{"compound": "half-Heusler TiPtSn (111)", "method": "r2SCAN+rVV10", "surface energy σ [J/m²]": 1.87}
{"compound": "Ag3BiMg2O6", "space_group": "R-3c", "system": "(10-10) surface", "method": "r2SCAN", "surface energy σ [J/m²]": 1.05}